Compound, Space group, Functional, Remark, Result
Cs₂TlCl₃, Immm, r²SCAN, doubtful, harmonic mean of the directional hole effective masses 1.477 m_e
RbTaOI3Br, P1, r2SCAN+D3(BJ), -, harmonic mean of the directional hole effective masses 0.891 m_e; ω_max(Γ) of the simulation cell 579.4 cm^-1; alloy formation enthalpy from the C2 parent compounds RbTaOBr₄ and RbTaOI₄ -0.145 meV/atom
Cd₅ZnS₄Se₂, Pmm2, r²SCAN, -, harmonic mean of the directional hole effective masses 0.334 m_e
GaPSiS, P3m1, PBEsol+D3(BJ), doubtful: the gap is so narrow that the bands may be inverted, harmonic mean of the directional hole effective masses 0.285 m_e
Pb2In2O5, P4/mmm, SCAN+rVV10, -, harmonic mean of the directional hole effective masses 0.917 m_e
Sr₉P₅N, Cm, r²SCAN, doubtful, harmonic mean of the directional hole effective masses 0.933 m_e
YTeBr, Pmmn, rVV10, -, harmonic mean of the directional hole effective masses 0.473 m_e; Voigt–Reuss–Hill shear modulus 9.57 GPa; Hill Young's modulus EH 25.52 GPa; isotropic Poisson ratio (VRH) 0.333
Al₄Se₃S₃, Cm, HSE06+D3(BJ), doubtful, harmonic mean of the directional hole effective masses 0.634 m_e
TlLiCa₃O₄, Cm, r²SCAN, -, harmonic mean of the directional hole effective masses 1.691 m_e
MgCd₂Hg₂S₅, R3m, DFT-LDA, -, harmonic mean of the directional hole effective masses 0.132 m_e
CuCdScS3, Cm, HISS, doubtful, harmonic mean of the directional hole effective masses 0.785 m_e
Mg2CaI6, C2/m, rVV10, -, harmonic mean of the directional hole effective masses 0.638 m_e; Voigt–Reuss–Hill shear modulus 8.99 GPa; Hill Young's modulus EH 23.13 GPa; isotropic Poisson ratio (VRH) 0.287
Cd3Zn2S4Te, R3m, GGA-PBEsol, doubtful: the gap is so narrow that the bands may be inverted, harmonic mean of the directional hole effective masses 0.227 m_e
Na2ThPbSeS3, Pm, GGA-PBEsol, doubtful, harmonic mean of the directional hole effective masses 0.807 m_e
BeZnSi₂Sb₄, I4̄, optB88-vdW, -, harmonic mean of the directional hole effective masses 0.124 m_e
InGa₂Al₂N₅, R3m, AM05, -, harmonic mean of the directional hole effective masses 0.574 m_e
BaSnZr₂O₆, Imm2, AM05, -, harmonic mean of the directional hole effective masses 1.053 m_e
Al2In2GaN5, R-3m, GGA-PBEsol, -, harmonic mean of the directional hole effective masses 0.662 m_e; Voigt–Reuss–Hill shear modulus 132.1 GPa; Hill Young's modulus EH 329.4 GPa; elastic modulus C11 415.4 GPa; elastic modulus C12 135.5 GPa
TlTaF6, R-3m, r²SCAN, -, harmonic mean of the directional hole effective masses 1.407 m_e
BaCaBiAsO₆, R3, GGA-PBEsol, -, harmonic mean of the directional hole effective masses 1.436 m_e; Voigt–Reuss–Hill shear modulus 55.69 GPa; Hill Young's modulus EH 145.8 GPa; elastic modulus C11 219.5 GPa; elastic modulus C12 97.97 GPa; elastic modulus C13 77.83 GPa
MgPb₂SSe₂, P3m1, r²SCAN, -, harmonic mean of the directional hole effective masses 0.233 m_e
Ca₃MgAs₂N₆, P1, r2SCAN+D4, doubtful, harmonic mean of the directional hole effective masses 3.314 m_e
Y₂ScAu₃O₆, C2/m, r2SCAN+D3(BJ), doubtful, harmonic mean of the directional hole effective masses 0.516 m_e
Ba₃SrHf₂Se₈, C2, r²SCAN, doubtful, harmonic mean of the directional hole effective masses 1.612 m_e